Q: What does SevenNet-l3i5 (machine-learned potential) give for Cl6GaRu (R-3, rhombohedral)?
A: The compression modulus is 38 GPa.

Q: What does DFT-PBEsol give for Al3InN6Sc2 (P1, triclinic) (on the lattice of Ga2Al3InN6)?
A: The median optical excitation energy is 6.330 eV.

Q: What does rVV10 give for BSbSe (R-3m, rhombohedral) (+4.5% biaxial strain in the (0001) plane)?
A: The average volume per atom is 21 Å³ per atom.

Task: estimate the PET-MAD-S 1.6+D3(BJ) (machine-learned potential) result for C8H12 (C2/c, monoclinic) (at 6 GPa).
Answer: min. optical phonon freq. at Γ (imag. as negative) 115.9 1/cm

Task: estimate the HSE06+D3 result for CH8AsN3O4 (P2_1/c, monoclinic).
Answer: theoretical direct gap Eg,dir 5.775 eV

Q: What does DFT (r2SCAN) give for SrAgSb (P-6m2) (on the lattice of BaAgSb)?
A: The average nearest-neighbor distance ⟨dNN⟩ is 3.079 Å and the average nearest-neighbor distance at the 12-coordinate Sr site is 3.655 Å.

Task: estimate the TASK result for AlBCu2S4 (C2, monoclinic).
Answer: median optical excitation energy 7.505 eV

Task: estimate the DFT (r2SCAN) result for O5P2Pb2 (Immm, orthorhombic).
Answer: average volume per atom 19 Å³ per atom

Task: estimate the hybrid DFT (HSE06) result for SeTeZr (I2_12_12_1, orthorhombic).
Answer: theoretical direct gap Eg,dir 2.115 eV and median optical excitation energy 4.676 eV

Q: What does DFT (r2SCAN) give for LiPtPd2 (P4/mmm)?
A: The ΘD (elastic) is 301.8 K.

Task: estimate the mBEEF result for Fe3OsTa4 (P4/mmm, tetragonal).
Answer: magnetic moment per atom 0.5 Bohr magnetons per atom

Task: estimate the DFT-PBEsol result for CP2Si (P2_1, monoclinic).
Answer: average volume per atom 14 Å³ per atom

Task: estimate the DFT (LDA) result for C18H10Cl2O2S2 (P2_1/c, monoclinic) (remark: doubtful: it includes the strain energy of another functional's geometry).
Answer: formation energy from the elements -0.1 eV atom⁻¹

Task: estimate the DFT (r2SCAN) result for Ge2MoNi2Pd (P4mm, tetragonal).
Answer: N(E) within ~0.2 eV of EF 0.801 states/eV per atom

Q: What does DFT-PBEsol give for Cr3HfN2 (P4mm, tetragonal) (remark: doubtful)?
A: The N(E) within ~0.2 eV of EF is 0.415 states/eV per atom, the spin polarisation near the Fermi level is -16.46 %, the G_Hill is 150.1 GPa, the Hill-averaged Young's modulus is 371.0 GPa, the C11 is 448.9 GPa and the C12 is 147.3 GPa.

Task: estimate the PET-OMat-S (machine-learned potential) result for Fe2PtRh5 (I4/mmm, tetragonal) (remark: without LO-TO splitting).
Answer: highest-frequency Γ mode without LO–TO splitting 246 1/cm

Q: What does DFT-PBEsol give for Ag2P4Sr3Zn2 (P-3m1, trigonal) (+2.4% biaxial strain in the (10-10) plane, other dimensions held)?
A: The N(E) within ~0.4 eV of EF is 0.105 states/eV per atom, the strain energy is 10.65 meV per atom and the average in-plane normal stress (+ tensile, − compressive) is 3.240 GPa.

Q: What does DFT (r2SCAN) give for B6Cr2Sc (P6/mmm, hexagonal)?
A: The compression modulus is 212 GPa.

Q: What does SCAN+rVV10 give for BaTa4O6 (P4/mmm)?
A: The average volume per atom is 13 Å³ per atom.

Task: estimate the GW (G0W0@r²SCAN) result for delta-O5PV (-1% uniaxial strain along [001]).
Answer: theoretical direct gap Eg,dir 4.004 eV

Task: estimate the DFT-PBEsol result for AgAuIr4Y6 (I4/mmm, tetragonal).
Answer: formation energy from the elements -0.7 eV atom⁻¹

Q: What does DFT (r2SCAN) give for a sheet of Cl2Cu (+2.4% uniaxial strain in its plane, at right angles to a shortest lattice vector, other dimensions held)?
A: The magnetic moment per atom is 0.3 Bohr magnetons per atom.

Task: estimate the hybrid DFT (HSE06) result for Cd3Mg3S2Te4 (P3m1, trigonal).
Answer: average volume per atom 31 Å³ per atom

Q: What does v2-sregTM give for Co2AgAl3 (P3m1) (on the lattice of Co2CuAl3)?
A: The N(E) within ~0.2 eV of EF is 0.577 states/eV per atom, the spin polarisation near the Fermi level is -44.15 % and the largest local spin magnetic moment μ_spin is 1.840 μ_B.